Crystal  Space group  System  Functional  Remark  Cell volume per atom [Å3/atom]
Mn1 Sb1 Sn1 Sr1  Cmcm  -  MACE-MPA-0 (machine-learned potential)  doubtful: it relaxed to a cell whose proportions differ from the given one's by over 8%  27.4
Cu2 In4 Ni1  I4/mmm  -  r²SCAN  -  17.9
In3 Pd3 Pt3 Sc2 Zr1  Imm2  -  PBEsol  -  17.3
Al3 As3 Ga1 Sb1  P3m1  -  PBEsol  -  24.3
In1 Mg2 Rh4 Ti1  P4/mmm  -  PET-OMat-S (machine-learned potential)  -  15.4
Sn4SiGe5  Imm2  -3% biaxial strain in the (010) plane  HSE06  -  26.0
Be1 Hg1 Mg2 Te4  R3m  -  MACE-MPA-0 (machine-learned potential)  -  31.9
F6 Pb1 W1  P312  -  r²SCAN  -  17.0
ilmenite CdSnO3  -  -  MACE-MPA-0 (machine-learned potential)  -  13.5
Al3 As3 In1 Sb1  P3m1  -  PET-OMat-S (machine-learned potential)  -  26.6
C2 Fe2 La1  I4/mmm  +1.5% biaxial strain in the (001) plane  HSE06  -  12.4
TaIr5  P2/m  -  PBEsol  -  14.5
YAgTe2  P-421m  -  PET-MAD-S 1.6 (machine-learned potential)  -  29.8
C1 O1 Zr2  Pmma  -  rSCAN  -  12.5
Al1 B2 N3  Imm2  -  PBEsol  -  7.2
Al1 Zn7  P-6m2  -  r²SCAN  -  15.0